First-principles data

PBEsol ΔSCF on r2SCAN+rVV10 geometries run on bare C54-TiSi2(001), C atom (in C9H24N3Ti; bonded to 3 H and N; C-N 1.44 Å) of reacted Ti(NEtMe)4 (split into C9H24N3Ti (on Si and Ti) and C3H8N (on Ti)), coverage 0.64 per nm² (remark: not checked against measurements; the thin slab distorts; the surface is metastable, as it has a lower form; other products may be lower) finished: core-level C 1s binding-energy shift (relative to C bonded to 3 H and N in gaseous Ti(NEtMe)4, a mean over 4 such atoms, after adding the adsorbate-free surface's work function) = -1.14 eV
r2SCAN ΔSCF on r2SCAN+rVV10 geometries run on AlN(0001), with three F for every four top Al atoms, C atom (bonded to 3 H and Al) of intact adsorbed AlMe3, coverage 1.00 per nm² (remark: not checked against measurements; the slab has an unscreened polarization field; a bond of the surface opens) finished: C 1s CLS (reference: C bonded to 3 H and Al in TMAl gas) = -0.26 eV, ΔBE_initial(C 1s) vs. C bonded to 3 H and Al in AlMe3(g) = 0.57 eV, screening contribution to the C 1s CLS relative to gas-phase trimethylaluminum (C bonded to 3 H and Al) = -0.83 eV
r2SCAN ΔSCF on r2SCAN+rVV10 geometries run on amorphous SiO2 bearing 4.1 OH groups per square nanometer, C atom (in a molecule with no bond to the surface; bonded to H, 2 C and Hf; one of 10 alike) of intact adsorbed HfCp2Cl2, coverage 0.69 per nm² (remark: not checked against measurements; one small patch, and a learned potential made the glass; the surface is metastable, as it has a lower form) finished: core-level C 1s binding-energy shift (relative to C bonded to H, 2 C and Hf in gaseous HfCp2Cl2) = -0.47 eV, initial-state part of the C 1s shift (relative to C bonded to H, 2 C and Hf in gaseous HfCp2Cl2) = 0.14 eV
r2SCAN ΔSCF on r2SCAN+rVV10 geometries run on Ru(0001) surface with a 1/4 ML p(2×2) oxygen adlayer in hcp hollow sites, C atom (bonded to 3 H and C; 2.6 Å above the adsorbate-free surface's top heavy atom; one of 2 alike) of intact adsorbed SiH2(NEt2)2, coverage 0.57 per nm² (remark: not checked against measurements; partly dissociated, with a bond stretched by over 18%; at best metastable, as a reacted form is lower; a bond of the surface opens) finished: core-level C 1s binding-energy shift (relative to C bonded to 3 H and C in gaseous SiH2(NEt2)2, after adding the adsorbate-free surface's work function) = -0.54 eV, initial-state part of the C 1s shift (relative to C bonded to 3 H and C in gaseous SiH2(NEt2)2, after adding the adsorbate-free surface's work function) = 1.12 eV, final-state (screening) part of the C 1s shift (relative to C bonded to 3 H and C in gaseous SiH2(NEt2)2, after adding the adsorbate-free surface's work function) = -1.66 eV
PBEsol ΔSCF on r2SCAN+rVV10 geometries run on Si(100)-(2×1) with every dimer capped by one NH2 and one H, the NH2 groups aligned on one side of the row, C atom (bonded to 2 H, C and Ga; one of 3 alike) of intact adsorbed GaEt3, coverage 0.85 per nm² (remark: not checked against measurements) finished: C 1s CLS relative to C bonded to 2 H, C and Ga in gas-phase TEGa = -2.08 eV
r2SCAN ΔSCF on r2SCAN+rVV10 geometries run on bare, unpassivated NiSi(010) (space group No. 62, Pnma setting, b shortest), C atom (bonded to H, 2 C and Hf; one of 5 alike) of intact adsorbed HfCp(NMe2)3, coverage 0.44 per nm² (remark: not checked against measurements; the thin slab distorts; the surface is metastable, as it has a lower form; a charge-transfer final state, so the main line may lie higher) finished: core-level C 1s binding-energy shift (relative to C bonded to H, 2 C and Hf in gaseous HfCp(NMe2)3, after adding the adsorbate-free surface's work function) = 0.09 eV, final-state (screening) part of the C 1s shift (relative to C bonded to H, 2 C and Hf in gaseous HfCp(NMe2)3, after adding the adsorbate-free surface's work function) = -1.56 eV
HSE06 ΔSCF on r2SCAN+rVV10 geometries run on hydroxylated wurtzite ZnO(10-10), with 3.0 terminal OH, 3.0 bridging OH and 3.0 H2O per nm², C atom (in CHO2; bonded to H and 2 O) of reacted HCOOH (split into CHO2 (on Zn) and H (on O)), coverage 0.75 per nm² (remark: not checked against measurements; other products may be lower; less sure, as electrons probably drifted into a level that the hole pulls down) finished: C 1s binding energy shift vs. gaseous HCOOH (reference C bonded to H and 2 O) = -2.39 eV
PBEsol ΔSCF on r2SCAN+rVV10 geometries run on hydroxylated m-ZrO2(-111) slab with 4.5 bridge-bonded OH per nm² of surface, C atom (bonded to H, 2 C and Pt; one of 3 alike) of intact adsorbed Pt(MeCp)Me3, coverage 0.75 per nm² (remark: not checked against measurements) finished: core-level C 1s binding-energy shift (relative to C bonded to H, 2 C and Pt in gaseous Pt(MeCp)Me3, a mean over 3 such atoms) = -0.73 eV
r2SCAN ΔSCF on r2SCAN+rVV10 geometries run on bare Si0.5Ge0.5(100), with buckled dimers (p(2×2)), C atom (bonded to 3 C and Ru) of intact adsorbed Ru(EtCp)2, coverage 0.82 per nm² (remark: not checked against measurements; one random arrangement of the alloy; partly dissociated, with a bond stretched by over 18%; less sure, as electrons probably drifted into a level that the hole pulls down) finished: core-level C 1s binding-energy shift (relative to C bonded to 3 C and Ru in gaseous Ru(EtCp)2) = 0.11 eV, final-state (screening) part of the C 1s shift (relative to C bonded to 3 C and Ru in gaseous Ru(EtCp)2) = -1.73 eV
PBEsol ΔSCF on r2SCAN+rVV10 geometries run on bare Mo(110) slab, C atom (in C2H6FSi; bonded to 3 H and Si, and to Mo of the surface) of reacted SiMe3F (split into C2H6FSi (on Mo) and CH3 (on Mo)), coverage 0.89 per nm² (remark: not checked against measurements; other products may be lower) finished: core-level C 1s binding-energy shift (relative to C bonded to 3 H and Si in gaseous SiMe3F, after adding the adsorbate-free surface's work function) = -1.41 eV
PBEsol ΔSCF on r2SCAN+rVV10 geometries run on bare Cu(111) slab, C atom (bonded to 3 H and C; one of 4 alike) of intact adsorbed Zr(NEtMe)4, coverage 0.67 per nm² (remark: not checked against measurements; the hole is probably overscreened in this small cell; a charge-transfer final state, so the main line may lie higher) finished: core-level C 1s binding-energy shift (relative to C bonded to 3 H and C in gaseous Zr(NEtMe)4, after adding the adsorbate-free surface's work function) = 0.44 eV
HSE06 ΔSCF on r2SCAN+rVV10 geometries run on hydroxylated (0001) surface of α-Al2O3 with a bridging OH density of 15.3 nm⁻², C atom (in a molecule with no bond to the surface; bonded to H, 2 C and Ru; C-C 1.41 to 1.42 Å, C-Ru 2.21 Å; one of 6 alike) of intact adsorbed (benzene)(1,3-cyclohexadiene)ruthenium, coverage 0.73 per nm² (remark: not checked against measurements) finished: core-level C 1s binding-energy shift (relative to C bonded to H, 2 C and Ru in gaseous Ru(C6H6)(chd), a mean over 6 such atoms) = -0.92 eV
r2SCAN ΔSCF on r2SCAN+rVV10 geometries run on bare W(110) slab, C atom (bonded to O and Ru, and to 2 W of the surface) of intact adsorbed RuCpEt(CO)2, coverage 0.88 per nm² (remark: not checked against measurements) finished: core-level C 1s binding-energy shift (relative to C bonded to O and Ru in gaseous RuCpEt(CO)2, after adding the adsorbate-free surface's work function) = -3.10 eV, initial-state part of the C 1s shift (relative to C bonded to O and Ru in gaseous RuCpEt(CO)2, after adding the adsorbate-free surface's work function) = 0.30 eV, final-state (screening) part of the C 1s shift (relative to C bonded to O and Ru in gaseous RuCpEt(CO)2, after adding the adsorbate-free surface's work function) = -3.40 eV
HSE06 ΔSCF on r2SCAN+rVV10 geometries run on (-111)-oriented monoclinic HfO2 after surface hydroxylation (2.3 × 10¹⁴ terminal and 2.3 × 10¹⁴ bridging OH groups/cm²), C atom (bonded to 3 H and C; one of 2 alike) of intact adsorbed HNEt2, coverage 0.76 per nm² (remark: not checked against measurements) finished: core-level C 1s binding-energy shift (relative to C bonded to 3 H and C in gaseous HNEt2) = -0.85 eV
PBEsol ΔSCF on r2SCAN+rVV10 geometries run on bare, unpassivated (111) Cu2O, C atom (in C13H17HfO; bonded to 3 H and C; one of 2 alike) of reacted Hf(MeCp)2Me(OMe) (split into C13H17HfO (on O) and CH3 (on Cu)), coverage 0.81 per nm² (remark: not checked against measurements; another termination may be more stable; the surface is metastable, as it has a lower form; includes a rearrangement of the slab; other products may be lower) finished: core-level C 1s binding-energy shift (relative to C bonded to 3 H and C in gaseous Hf(MeCp)2Me(OMe)) = -0.41 eV
r2SCAN ΔSCF on r2SCAN+rVV10 geometries run on clean anatase TiO2(101) surface, C atom (bonded to 3 H and C; one of 3 alike) of intact adsorbed AlEt3, coverage 0.86 per nm² (remark: not checked against measurements; at best metastable, as a reacted form is lower) finished: C 1s chemical shift ΔE_b against C with 3 H and one C as neighbours in a free triethylaluminium (TEAl) molecule = -0.86 eV, initial-state C 1s CLS vs. C bonded to 3 H and C in gas-phase AlEt3 = 0.50 eV, carbon 1s shift, final-state (screening) part, relative to C bonded to 3 H and C in gaseous triethylaluminum = -1.36 eV
HSE06 ΔSCF on r2SCAN geometries run on 4H-SiC [P6_3mc], interstitial C complexed with Al replacing Si, 4H polytype, charge -1, on the Si site with 4 C at 1.88 to 1.89 Å and the C site with 4 Si at 1.88 to 1.90 Å, atom: C with 1 C at 1.34 Å, 2 Si at 1.78 to 1.87 Å and 1 Al at 2.12 Å, part of the defect (remark: such values missed their lab check) finished: C 1s core-level shift with respect to the site-averaged pristine bulk value = -0.51 eV
HSE06 ΔSCF on r2SCAN+rVV10 geometries run on Y2O3(111) (bixbyite, hydroxylated, bridging OH: 3.1 nm⁻²), C atom (in CHO2; bonded to H and 2 O) of reacted HCOOH (split into CHO2 (on Y) and H (on O)), coverage 0.52 per nm² (remark: not checked against measurements; other products may be lower; less sure, as electrons probably drifted into a level that the hole pulls down) finished: C 1s binding energy shift vs. gaseous HCOOH (reference C bonded to H and 2 O) = -2.89 eV
HSE06 ΔSCF run on 4H-SiC with a nitrided SiO2 dielectric on its polar faces, C atom (bonded to 4 Si at 1.89 to 1.90 Å; 3.2 Å from the defect's centre; 3.2 Å into the 4H-SiC from the interface at the C face (000-1) of 4H-SiC) at interstitial H (charge +1; 2.3 Å into the 4H-SiC from the interface at the C face (000-1) of 4H-SiC) in a stack (remark: atoms' shifts narrowly missed their lab check; one small model of the interface) finished: C 1s core-level shift relative to the same atom in the defect-free structure = 0.27 eV
PBEsol ΔSCF on r2SCAN+rVV10 geometries run on bare Rh(111), C atom (in C4CrO4; bonded to O and Cr, and to 2 Rh of the surface) of reacted Cr(CO)6 (split into C4CrO4 (on Rh) and 2 × CO (on Rh)), coverage 1.01 per nm² (remark: not checked against measurements; other products may be lower) finished: C 1s CLS with the bare substrate's work function added, vs. gaseous Cr(CO)6 (C site bonded to O and Cr) = -2.96 eV
HSE06 ΔSCF on r2SCAN+rVV10 geometries run on bare, unpassivated (110) GaAs, C atom (bonded to 3 H and N; one of 4 alike) of intact adsorbed SiMe2(NMe2)2, coverage 0.74 per nm² (remark: not checked against measurements) finished: C 1s XPS chemical shift vs. C bonded to 3 H and one N in gas-phase BDMADMS = -0.11 eV
PBEsol ΔSCF on r2SCAN+rVV10 geometries run on TiN(111) with a mixed O/OH termination (O:OH = 2:1) filling all sites of the next N layer, C atom (in C7H18NSi, which has no bond to the surface; bonded to 3 H and Si; C-Si 1.85 Å; one of 2 alike) of reacted trimethyl(pyrrolidino)silane (turned into C7H18NSi (with H from the slab, with no bond to the surface)), coverage 1.08 per nm² (remark: not checked against measurements; an idealized termination; other products may be lower; the hole is probably overscreened in this small cell; a charge-transfer final state, so the main line may lie higher) finished: core-level C 1s binding-energy shift (relative to C bonded to 3 H and Si in gaseous SiMe3(NC4H8), after adding the adsorbate-free surface's work function) = -0.34 eV
CCSD(T) with a fixed core hole on r2SCAN+rVV10 geometries run on gaseous diethyl ether (Et2O), C atom (bonded to 2 H, O and C; one of 2 alike), isolated molecule finished: ΔBE(C 1s) vs. gas-phase CH4 (reference C bonded to 4 H) = 1.17 eV
RPBE ΔSCF on r2SCAN+rVV10 geometries run on bare Co(0001) slab, C atom (bonded to H and 2 C, and to Co of the surface; one of 3 alike) of intact adsorbed benzotriazole, coverage 1.19 per nm² (remark: not checked against measurements) finished: core-level C 1s binding-energy shift (relative to C bonded to H and 2 C in gaseous benzotriazole, a mean over 3 such atoms, after adding the adsorbate-free surface's work function) = -1.08 eV